Formula, Symmetry, System, experiment, Theory, Result
Ti2MoN3, P-3m1, at 10 GPa, -, MACE-MPA-0 (machine-learned potential), volume 9.4 Å³/atom
trigonal platinum(IV) sulfide (PtS₂), P3̄m1, +3% axial strain in the [11̄00] direction, "unstrained PtS2 (Cd(OH)2 type, P-3m1): a = 3.543, c = 5.039 Å (293 K, X-ray powder diffraction); unstrained PtS2 (P-3m1): density 7.66 g/cm³ (298 K)", PBE+D3(BJ), lattice constant a 3.652 Å; lattice constant c 4.603 Å; density 8.256 g/cm³; mean distance to the nearest neighbour 2.394 Å; shortest distance from Pt to its first shell of neighbours 2.394 Å; longest distance from Pt to its first shell of neighbours 2.418 Å
trigonal InAlNSb, P3m1, -, -, PBEsol, bulk modulus 71 GPa
monoclinic CuAlAs₂P₂, C2, (001)-plane biaxial strain: -1%, -, PBEsol, "energy relative to the unstrained cell 2.052 meV/atom; mean in-plane stress, positive in tension -1.775 GPa"
rhombohedral ordered ZnSn₀.₅Si₀.₅O₃, R3, -, -, PBEsol, density 6.102 g/cm³; mean distance to the nearest neighbour 1.874 Å; lattice constant a 5.074 Å; lattice constant c 13.68 Å; mean distance from the Sn site to its 6 nearest neighbours 2.065 Å
trigonal Cd₅ZnS₅Se, P3m1, external pressure of 1 GPa, -, Stillinger-Weber (force field), volume 24.0 Å³/atom
cubic TaWMoNi, F4̄3m, -, -, EAM (force field), lowest optical phonon at the zone centre (negative if imaginary) 160.6 cm⁻¹
SnZnO2, Pm, at 0.5 GPa, -, rev-vdW-DF2, volume 18.2 Å³/atom